Computed values

tetragonal LaZn4Ga3 (P4/mmm, no. 123)
functional: r2SCAN+rVV10
volume per atom: 18.3 Å^3/atom

thortveitite-type Ca2As2O7
functional: DFT-r2SCAN
shear elastic modulus: 39 GPa
elastic modulus (E): 102 GPa

orthorhombic KNaSe (Pnma, no. 62)
functional: r2SCAN+rVV10
net magnetic moment μ: 0.00 Bohr magnetons per atom

hexagonal Y3In (P6_3/mmc, no. 194), (20-21)-oriented surface
functional: DFT-r2SCAN
surface energy: 0.99 J m⁻²

rhombohedral Zr2CTe (R3m, no. 160)
functional: DFT-r2SCAN
computed band gap: 0.00 eV

monoclinic FeCoSi2 (P2_1, no. 4)
functional: DFT-r2SCAN
net magnetic moment μ: 0.26 Bohr magnetons per atom

Ag3CuIr4(SO4)8 (C2/m), gap: HSE06, wavelength: 589, thickness: 500
functional: an independent-particle absorption spectrum with spin-orbit coupling (r2SCAN, with HSE06's shift)
computed absorption onset relative to the band gap with spin–orbit coupling: 0.04 eV
real part of the complex refractive index at 589 nm including spin-orbit effects: 1.94
optical birefringence at λ = 589 nm with spin-orbit interaction: 0.154

LiVP2Se6 (C2)
functional: DFT-r2SCAN
volumetric mass density: 4.13 g/cc
decomposition energy (negative if stable): -23 meV/atom
E_coh: 3.42 eV atom⁻¹